First-principles data

compound; space group; theory; volume [Å3/atom]
GaAlN2; R-3m; DFT (LDA); 9
WGe2; I4/mmm, tetragonal; DFT (r2SCAN); 15